Simulation summary

We ran r²SCAN with HSE06 band edges on a vacant S site in calcium zinc oxysulfide (P6_3mc) and found that its ZPL energy for electron capture by the +2 charge state is 2.10 eV, its relaxation energy for electron capture in charge state +2 is 0.98 eV, its mean energy of the phonons coupled to electron capture by a center of charge +2 is 29 meV, its HR factor S, lower limit (e⁻ capture, charge state +2) is 33.4, its classical CC-diagram barrier to nonradiative electron trapping by a defect of charge +2 is 0.32 eV and its free-to-bound emission peak (radiative electron capture, initial q = +2) is 1.12 eV.
When diffusion of interstitial Cu in tetragonal strontium titanate (1+ charge state) is calculated with r2SCAN, the migration barrier for 3D diffusion is 1.15 eV.